With r²SCAN, we obtain for PbClF (space group F-43m, #216) (remark: without LO-TO splitting) a highest optical phonon frequency at Γ of 201 cm⁻¹.
Calculations on LuAgSe2 (space group P-3m1, #164) with r2SCAN+rVV10 (remark: without LO-TO splitting) yield a highest optical phonon frequency at Γ of 176 cm⁻¹.
With PBEsol, we obtain for Bi2ZnPdO6 (space group P21/c) (remark: without LO-TO splitting) a highest optical phonon frequency at Γ of 564 cm⁻¹.
Calculations on β-BaZr(PO4)2 with r2SCAN+rVV10 (remark: without LO-TO splitting) yield a highest optical phonon frequency at Γ of 1208 cm⁻¹.
With r²SCAN, we obtain for Li2CdSiO4 (space group I-42m, #121) (remark: without LO-TO splitting) a highest optical phonon frequency at Γ of 876 cm⁻¹.
With r²SCAN, we obtain for CsLa(SO4)2 (space group P21/c) (remark: without LO-TO splitting) a highest optical phonon frequency at Γ of 1201 cm⁻¹.
With r2SCAN+rVV10, we obtain for SrI2 (space group Pnma, #62) (remark: without LO-TO splitting) a highest optical phonon frequency at Γ of 138 cm⁻¹.
With r²SCAN, we obtain for Rb2Li2ZrTe4 (space group C2/m, #12) (remark: without LO-TO splitting) a highest optical phonon frequency at Γ of 360 cm⁻¹.